Computed values

According to DFT-r2SCAN, a neutral F vacancy in BaSrCu2S2F2 in P4mm (32-atom cell, from the pure elements) has a formation energy of 6.71 eV.
According to OFR2, a neutral rhodium vacancy defect in Ca2RhPd3Ge4 in P-4m2 (40-atom supercell) has a density of states within about 0.4 eV of the Fermi level of 0.466 states/eV per atom.